Calculated properties

We ran HSE06 on V4MnO12 (space group C2, no. 5) and found that its calculated band gap Eg is 2.9 eV. When GaV8C4 (space group C2/m, no. 12) is calculated with r²SCAN, the imaginary dielectric function ε2 (interband only) at 3 eV is 18 and the imaginary dielectric function ε2 (interband only) at 5 eV is 11. When BiCsSe2 (space group R-3m, no. 166) is calculated with r2SCAN shifted to the HSE06 gap with spin–orbit coupling, the calculated absorption threshold measured from the band-gap energy is 0.40 eV, the threshold energy for direct absorption of 10 per micrometer is 1.83 eV, the coefficient of direct absorption for 589 nm light is 17 per μm and the ideal PCE at 0.5 μm absorber thickness (direct transitions only) is 21.4 %. We ran r²SCAN on IrRu2W (space group Ama2, no. 40) and found that its calculated fundamental gap including spin–orbit effects is 0.00 eV.